DFT (r2SCAN) predicts that a Sr_{Ga} center in monoclinic Ga2O3 (Ga site, CN = 6 (O), d_avg = 2.00 Å, M = 1 μB (q = 0), 0 μB (q = -1)) (remark: the same atoms are lower as another defect; such energies were too low in their lab check) has a vertical optical emission energy, conduction band to defect, charge 0 before capture of 1.72 eV. DD-r2SCAN gives the Ga_{Si}–Ga_{Si} center in Si-I (total magnetization (μB): 0 for q = 0, 1 for q = -1) (remark: such values missed their lab check) a vertical optical emission energy, conduction band to defect, charge 0 before capture of 0.38 eV, a vertical photoionisation energy for electron release from charge state -1 of 0.89 eV, an Eem for hole capture at q = -1 (vertical, if radiative) of 0.26 eV and a vertical photoionization energy for hole emission from charge state 0 of 0.77 eV. HISS gives the W_{Hf}–H_{i} center in monoclinic HfO2 in P21/c (total magnetic moment 2 μB for q = -1 and 1 μB for q = -2, metastable configuration at q = -2) (remark: the host also self-traps holes; such values missed their lab check) an Eem for hole capture at q = -2 (vertical, if radiative) of 5.08 eV. DD-r2SCAN gives Ga on Hf's site next to a vacancy of O in HfZrO4 in Pc (on the O site with 2 Hf + 1 Zr neighbours at a mean 2.11 Å, net spin 0 μB at charge +1 and 1 μB at charge 0, in a metastable form at charge +1) (remark: one charge is never the lowest (negative U); the host also self-traps holes; such values missed their lab check) an Eem for hole capture at q = 0 (vertical, if radiative) of 2.94 eV and a vertical photoionization energy for hole emission from charge state +1 of 5.67 eV. hybrid DFT (HSE06) predicts that a C_{i} center in monoclinic ZrO2 (total magnetic moment 1 μB for q = +3 and 0 μB for q = +2, metastable configuration at q = +2) (remark: one charge is never the lowest (negative U); the host also self-traps holes; such energies were too low in their lab check) has an Eem for hole capture at q = +2 (vertical, if radiative) of 0.76 eV and a vertical photoionization energy for hole emission from charge state +3 of 4.30 eV. hybrid DFT (HSE06) predicts that the Al_{Si}–C_{Si} center in beta-Si3N4 (total magnetic moment 1 μB for q = 0 and 0 μB for q = -1, metastable configuration at q = 0) (remark: such energies were too low in their lab check) has a vertical optical emission energy, conduction band to defect, charge 0 before capture of 4.00 eV and a vertical photoionization energy for hole emission from charge state 0 of 1.77 eV. DFT (r2SCAN) predicts that an Os_{Ti} center in rutile TiO2 in P42/mnm (total magnetization (μB): 3 for q = +1, 2 for q = 0) (remark: depends on the cell's size; the host also self-traps holes; such energies were too low in their lab check) has an Eem for hole capture at q = 0 (vertical, if radiative) of 0.86 eV. DFT (r2SCAN) gives a Sc_{Sn} center in rutile SnO2 (total magnetization (μB): 1 for q = 0, 0 for q = -1) (remark: depends on the cell's size; such energies were too low in their lab check) a vertical optical emission energy, conduction band to defect, charge 0 before capture of 1.37 eV and a vertical photoionization energy for hole emission from charge state 0 of 0.41 eV. DFT (r2SCAN) predicts that the P_{C}–Va_{C} center in 4H-SiC in P63mc (at the h site of C and the k site of C, spin moment 0 μB in charge state +1 and 1 μB in charge state 0) (remark: one charge is never the lowest (negative U); such energies were too low in their lab check) has a vertical optical emission energy, conduction band to defect, charge +1 before capture of 0.28 eV, a vertical photoionisation energy for electron release from charge state 0 of 1.44 eV, an Eem for hole capture at q = 0 (vertical, if radiative) of 1.17 eV and a vertical photoionization energy for hole emission from charge state +1 of 2.33 eV. DFT (r2SCAN) predicts that a Be_{Al} center in corundum (Al2O3) (total magnetization (μB): 2 for q = +1, 1 for q = 0) (remark: such energies were too low in their lab check) has a vertical optical emission energy, conduction band to defect, charge +1 before capture of 6.14 eV and a vertical photoionization energy for hole emission from charge state +1 of 1.01 eV. DFT (r2SCAN) predicts that the Al_{Ga}–Zn_{Ga} center in α-GaN (total magnetization (μB): 1 for q = 0, 0 for q = -1) (remark: depends on the cell's size; such energies were too low in their lab check) has a vertical optical emission energy, conduction band to defect, charge 0 before capture of 2.02 eV and a vertical photoionization energy for hole emission from charge state 0 of 0.34 eV. DFT (r2SCAN) predicts that a Fe_{La} center in hexagonal La2O3 in P-3m1 (total magnetization (μB): 6 for q = +1, 5 for q = 0) (remark: the spin is unsure; such energies were too low in their lab check) has a vertical optical emission energy, conduction band to defect, charge +1 before capture of 3.29 eV. HISS predicts that an O_{C} center in cubic diamond (C) (total magnetization (μB): 1 for q = +1, 0 for q = 0) (remark: the spin is unsure; may be a broken-symmetry spin state; such values missed their lab check) has a vertical optical emission energy, conduction band to defect, charge +1 before capture of 2.38 eV, a vertical photoionisation energy for electron release from charge state 0 of 4.66 eV, an Eem for hole capture at q = 0 (vertical, if radiative) of 1.36 eV and a vertical photoionization energy for hole emission from charge state +1 of 3.64 eV.